[r²SCAN+rVV10] amorphous Al2O3 surface with 7.2 F atoms per nm², tricarbonyl(trimethylenemethane)ruthenium adsorbed, 1.11 nm² supercell (remark: one patch of a glass that a learned potential made; the slab has a lower form): shortest distance from the molecule's O to the surface's Al = 2.02 Å, net Bader charge of the adsorbed molecule = 0.02 e